Simulation summary

Within MACE-MPA-0 (machine-learned potential), ZnAu<sub>3</sub> (#187) is found to have a formation enthalpy of -0.08 eV atom⁻¹.